formula  symmetry  system  functional  remark  A_iso(¹⁷⁷Hf) [MHz]  dipolar ¹⁷⁷Hf hyperfine coupling constant T (A∥ = a_iso + 2T) [MHz]
monoclinic hafnium(IV) oxide  No. 14  interstitial molybdenum, charge -1, spin 1/2, about C1 symmetry, nucleus: Hf with 7 O at 2.03 to 2.26 Å, 3.59 Å from the atom with the most spin  hybrid DFT (HSE06)  hardly checked against measurements for such a metal; the isotropic part lacks core polarization  6.28  0.58